DFT results

When a random substitutional alloy of SnxGe1−xO2 (x = 0.381) (No. 136) is calculated with DFT-r2SCAN, the formation energy from the elements is -1.8 eV per atom. We ran DFT-r2SCAN on perovskite YGaO3 and found that its formation energy from the elements is -3.0 eV per atom. When a random substitutional alloy of RhAl1−xMnx (x = 0.5) (No. 221) is calculated with DFT-r2SCAN, the formation energy from the elements is -0.8 eV per atom. We ran DFT-r2SCAN on a random substitutional alloy of YxIn1−xTaO4 (x = 0.25) (No. 13) and found that its formation energy from the elements is -2.9 eV per atom. When a random substitutional alloy of HgxV1−xSe (x = 0.633) (No. 216) is calculated with r²SCAN+rVV10, the formation energy from the elements is -0.4 eV per atom. We ran r²SCAN+rVV10 on NbS4 (No. 15) and found that its formation energy from the elements is -0.8 eV per atom. When a random substitutional alloy of In2O2.938Se0.062 (No. 206) is calculated with DFT-r2SCAN, the formation energy from the elements is -1.8 eV per atom. We ran r²SCAN+U on a random substitutional alloy of LuxY1−xNiO3 (x = 0.5) (No. 14) and found that its formation energy from the elements is -2.5 eV per atom. When Pd2N2F3 (No. 12) is calculated with r²SCAN+rVV10, the formation energy from the elements is -0.8 eV per atom. We ran DFT-r2SCAN on chalcopyrite cadmium silicon phosphide and found that its formation energy from the elements is -0.3 eV per atom. As measured, it has a formation enthalpy of -108.8 kJ/mol. When a random substitutional alloy of Mo2.25V0.75Ge (No. 223) is calculated with DFT-r2SCAN, the formation energy from the elements is -0.3 eV per atom. We ran DFT-r2SCAN on SrSi2B2O8 (Pnma) and found that its formation energy from the elements is -3.0 eV per atom.